Simulation summary

Si(100)-(2×1), with one H on each dimer atom, reaction Si-H* + SbCl3 → Si-SbCl2* + HCl (ligand exchange on a hydrogen-ended surface), 1.18 nm² cell by HSE06-D3(BJ)//r2SCAN+rVV10 (remark: not checked against measurements; a lower path may exist) -> activation barrier (from the adsorbed state) 1.93 eV, transition-state energy (relative to the separated reactants) 1.27 eV, reverse barrier (from the adsorbed products) 1.62 eV, overall barrier (largest rise from any state to a later one, desorption included) 1.93 eV
α-cristobalite SiO2(101) with 4.9 single silanols per nm², reaction O-Si(SiCl3)Cl2* + OH → O-Si(SiCl3)Cl(OH)* + Cl (ligand's substitution by a radical; following O-H* + Si2Cl6 → O-Si(SiCl3)Cl2* + HCl; the grafted Si is bonded to one O of the surface; SiCl3 = trichlorosilyl), 1.63 nm² cell by HSE06-D3(BJ)//r2SCAN+rVV10 with a ωB97M-V cluster correction (remark: not checked against measurements; a barrierless path may exist) -> activation barrier (from the adsorbed state) 0.07 eV, transition-state energy (relative to the separated reactants) -0.05 eV, reverse barrier (from the adsorbed products) 0.90 eV, overall barrier (largest rise from any state to a later one, desorption included) 0.16 eV
Ge(111), with one H on each top Ge atom, etch step I(g) → I (on its neighbour Ge), with the surface's Ge-Ge (the named bond) parted, which frees GeI3 (the first reaction of I• near the Ge-Ge back bond of (*Ge)GeI3), 1.25 nm² cell by RPBE//r2SCAN+rVV10 (remark: r2SCAN+rVV10 missed its lab check on barriers; a barrierless path may exist; a lower path may exist; another bond may react more easily; semilocal DFT tends to lower or remove radicals' barriers) -> activation barrier (from the adsorbed state) 0.65 eV, reverse barrier 1.60 eV
hydroxylated wurtzite ZnO(0001) with 5.6 bridging OH/nm², reaction O-H* + AlMe2(OiPr) → O-AlMe(OiPr)* + CH4 (first ligand exchange), 1.08 nm² slab cell by r2SCAN+rVV10 (remark: this method missed its lab check on barriers; the polar slab has an unscreened field) -> activation barrier (from an intermediate) 1.07 eV, transition-state energy (relative to the separated reactants) -2.40 eV, reverse barrier (from an intermediate) 1.56 eV
I-covered Ti(0001) (3.4 I atoms per nm² on the terrace), etch step *TiI + *I → TiI2(g) (the Ti is an adatom, and takes I from the terrace), lateral cell area of 1.19 nm² by RPBE//r2SCAN+rVV10 (remark: not checked against measurements; its electronic state is in doubt; r2SCAN+rVV10's magnetism here may be an artefact; the saddle may be that of another motion) -> activation barrier -0.02 eV
fluorinated (111) surface of cubic bixbyite In2O3, 3.4 F atoms/nm², ligand transfer F* + SiHCl(CH3)2 → Cl* + SiHF(CH3)2, which hands Cl to a top In atom (originally bonded to 3 O and 3 F), lateral cell area of 1.78 nm² by rev-vdW-DF2//r2SCAN+rVV10 (remark: r2SCAN+rVV10 missed its lab check on barriers; the reagent may bind far more strongly at the surface's O) -> activation barrier (from the adsorbed state) 0.80 eV, overall barrier (largest rise from any state to a later one, desorption included) 0.80 eV
β-Si3N4(0001) with NH2 at 6.0 × 10¹⁴ cm⁻² and NH at 6.0 × 10¹⁴ cm⁻², reaction N-H* + SiH3Cl → N-SiH3* + HCl (first ligand exchange), periodic cell with a 1.50 nm² cross section by rev-vdW-DF2//r2SCAN+rVV10 (remark: r2SCAN+rVV10 missed its lab check on barriers) -> activation barrier (from an intermediate) 0.48 eV, transition-state energy (relative to the separated reactants) 0.04 eV, reverse barrier (from an intermediate) 0.41 eV, overall barrier (largest rise from any state to a later one, desorption included) 0.63 eV
amorphous phase of Si2N2O, reaction Si-O + CH3OH → Si-OCH3 + H-O of one molecule with one Si-O bond, one representative site, d(Si–O) = 1.64 Å, ∠Si–O–Si = 128°, attacked Si bound to 1 O + 3 N, leaving O to 2 Si by r2SCAN on r2SCAN+rVV10 geometries (remark: barely checked against measurements; a learned potential made the glass; other bonds change too; probably about 0.2 eV too low, to judge by coupled cluster on molecules; includes the molecule's move from another atom, where it may react more easily; the attacked bond doesn't fully break) -> activation barrier (from the molecule's lowest state beside the bond) 2.91 eV
hydroxylated β-Ga2O3(010) with 5.8 terminal and 5.8 bridging OH/nm², reaction O-H* + Sn(iPr)(NMe2)3 → O-Sn(iPr)(NMe2)2* + HNMe2 (first ligand exchange), 1.37 nm² slab cell by ωB97M-V//r2SCAN+rVV10 (remark: r2SCAN+rVV10 missed its lab check on barriers; a lower path may exist) -> activation barrier (from the adsorbed state) 0.31 eV, transition-state energy (relative to the separated reactants) -1.07 eV, reverse barrier (from the adsorbed products) 0.61 eV, overall barrier (largest rise from any state to a later one, desorption included) 0.38 eV
SnF4(001) slab, ligand transfer F* + BCl3 → Cl* + BFCl2, which hands Cl to a top Sn atom (originally bonded to 6 F; already with 2 Cl in place of as many F), lateral cell area of 1.65 nm² by RPBE//r2SCAN+rVV10 (remark: r2SCAN+rVV10 missed its lab check on barriers) -> activation barrier (from the adsorbed state) 0.77 eV, transition-state energy (relative to the separated reactants) 0.91 eV, reverse barrier (from the adsorbed products) 0.27 eV
CaF2(111), ligand transfer F* + HCl → Cl* + HF, which hands Cl to a top Ca atom (originally bonded to 7 F), 1.52 nm² cell by ωB97M-V//r2SCAN+rVV10 (remark: r2SCAN+rVV10 missed its lab check on barriers; a higher saddle may lie on the way) -> activation barrier (from the adsorbed state) 0.08 eV, transition-state energy (relative to the separated reactants) -0.18 eV, reverse barrier (from the adsorbed products) 0.38 eV
hydroxylated anatase TiO2(001), OH_t density = 4.7 nm⁻² (t = terminal), reaction O-H* + O-Ti(OH)3* → (O)2Ti(OH)2* + H2O (condensation; following O-H* + TiCl4 → O-TiCl3* + HCl and then O-TiCl3* + H2O → O-TiCl2(OH)* + HCl and then O-TiCl2(OH)* + H2O → O-TiCl(OH)2* + HCl and then O-TiCl(OH)2* + H2O → O-Ti(OH)3* + HCl; the grafted Ti is bonded to two O of the surface), 1.28 nm² slab cell by ωB97M-V//r2SCAN+rVV10 (remark: not checked against measurements) -> activation barrier 0.51 eV, reverse barrier (from the adsorbed products) 0.14 eV
clean tungsten (110) surface, reaction Ta(NMe2)5 → Ta(NMe2)4* + NMe2* (dissociative adsorption), 1.13 nm² slab cell by rev-vdW-DF2//r2SCAN+rVV10 (remark: r2SCAN+rVV10 missed its lab check on barriers; a barrierless path may exist; a lower path may exist; other bonds change too) -> activation barrier (from the start of the path) 0.03 eV, transition-state energy (relative to the separated reactants) -2.04 eV, reverse barrier 0.96 eV, overall barrier (largest rise from any state to a later one) 0.03 eV
otherwise hydrogen-terminated diamond(111), reaction H(g) + NH2* → NH* + H2(g) (abstraction by a radical) at a surface C atom, co-adsorbed H on an adjacent C, slab supercell with 0.88 nm² surface area per side by rev-vdW-DF2//r2SCAN+rVV10 (remark: r2SCAN+rVV10 missed its lab check on barriers) -> activation barrier (from the adsorbed state) 0.24 eV, transition-state energy (relative to the separated reactants) 0.08 eV, reverse barrier (from the adsorbed products) 0.49 eV, overall barrier (largest rise from any state to a later one, desorption included) 0.24 eV
clean AlN(10-10), reaction NH2N(CH3)2(g) → NH2* + N(CH3)2* (dissociative adsorption; NH2 goes to the N atom and N(CH3)2 to the Al atom) at two top atoms that face each other across a trough (bare Al and bare N), 1.23 nm² cell by r2SCAN+rVV10 (remark: this method missed its lab check on barriers) -> activation barrier (from the adsorbed state) 2.61 eV, transition-state energy (relative to the separated reactants) -0.22 eV, reverse barrier 0.91 eV
(2×2) N-adatom reconstruction of InN(0001) (otherwise H-covered), reaction C2H5* + H* → C2H6(g) (recombinative desorption) at an adatom and the nearest rest atom (N-C2H5 and In-H), 1.30 nm² slab cell by RPBE//r2SCAN+rVV10 (remark: r2SCAN+rVV10 missed its lab check on barriers) -> activation barrier 3.62 eV, reverse barrier (from the adsorbed products) 2.51 eV